{"compound": "ScAu", "space_group": "Pm-3m", "system": "Cd dopant on a Sc site (Cd_{Sc}), substitution level 1/16", "method": "r2SCAN", "cell parameter a [Å]": 3.382, "average bond length at the dopant site (8 nearest neighbors) [Å]": 3.060, "per-atom volume change ΔV/V0 [%]": -0.205}
{"compound": "MgLaPt", "space_group": "P4/nmm", "method": "r2SCAN", "cell parameter a [Å]": 4.248, "lattice parameter c [Å]": 7.839, "density [g/cm³]": 8.412, "average nearest-neighbour interatomic distance [Å]": 2.934, "closest atom–atom distance [Å]": 2.850}
{"compound": "Mo3Zn2N", "space_group": "P4132", "system": "P dopant on a N site (P_{N}), substitution level 1/4", "method": "r2SCAN", "cell parameter a [Å]": 6.881, "average bond length at the dopant site (6 nearest neighbors) [Å]": 2.330, "per-atom volume change ΔV/V0 [%]": 4.971}
{"compound": "YRu2GeSi", "space_group": "I4mm", "method": "r2SCAN", "cell parameter a [Å]": 4.197, "lattice parameter c [Å]": 9.685, "density [g/cm³]": 7.625, "average nearest-neighbour interatomic distance [Å]": 2.530, "closest atom–atom distance [Å]": 2.348}